1. HfTiN2Cl2 [P21/m], sheet, 2 layers: PBE+D3(BJ) CBM depth below vacuum 5.21 eV
2. GeBiSbTe4 [R3m, #160], two-dimensional (2D) nanosheet, 1-layer slab: optB88-vdW (remark: doubtful) CBM depth below vacuum 4.54 eV